Crystal  System  Functional  Remark  Result
GaN (gallium nitride)  Cd incorporated on the Ga sublattice adjacent to P incorporated on the N sublattice, charge state 0, total spin 1/2, point group approx. Cs  HSE06  -  total spin population on the Cd atoms 0.09 electrons; total spin population on the Ga atoms 0.02 electrons; total spin population on the N atoms 0.39 electrons; total spin population on the P atoms 0.50 electrons
gaseous Al(CH3)2(PH2)  -  ωB97X-D3(BJ)  -  magnitude of the dipole moment 1.58 D
monoclinic HfO2(-111) hydroxylated to 2.3 bridged and 2.3 terminal OH groups/nm²  O atom (bonded to C, and to Hf of the surface; O-C 1.16 Å, O-surface Hf 2.50 Å) of intact adsorbed Co(CO)3(NO), surface concentration Γ = 0.76 nm⁻²  r²SCAN ΔSCF on r²SCAN+rVV10 geometries  its lab check passed, but had no case like this; a bond of the surface opens  EB(O 1s) (adsorbate-free surface E_vac = 0, calibrated to one experimental line) 538.42 eV; O 1s binding energy shift relative to the substrate peak 3.21 eV; initial-state contribution to the O 1s core-level shift relative to the substrate peak 2.57 eV; final-state contribution to the O 1s core-level shift relative to the substrate peak 0.64 eV
a-Ga-Zn-O (cation ratio Ga:Zn = 1:5)  O atom (neighbours Ga at 1.88 Å (which has 4 O), Zn at 2.01 Å (4 O), Zn at 2.06 Å (4 O), Zn at 2.17 Å (4 O)), pristine structure from quench run 1, 1 eV line broadening, absolute energy scale set by the measured peak of ZnO  r²SCAN with half a core hole  such values missed their lab check; a learned potential made the glass  onset energy of the oxygen K-edge NEXAFS spectrum at the 0.25 Mb level 532.21 eV; center of gravity of the O K-edge absorption from 528 to 548 eV 538.77 eV; energy position of peak 1 of 2 in the O K-edge X-ray absorption near-edge structure 537.4 eV; photon energy of O K-edge absorption peak 2 of 2 546.6 eV